Computed values

stishovite (SiO2) [P42/mnm]; RPBE (remark: doubtful: it includes the strain energy of another functional's geometry); energy relative to the P43212 structure 291.0 meV/atom
beta-tin Ge [I41/amd]; DFT (PBEsol) (remark: doubtful: it includes the strain energy of another functional's geometry); energy relative to the P43212 structure 52.70 meV/atom